- tetragonal CsAgF₃ (#140), neutral missing Cs atom (VCs), 30-atom cell: DFT-LDA density of states within about 0.4 eV of the Fermi level 0.216 states/eV per atom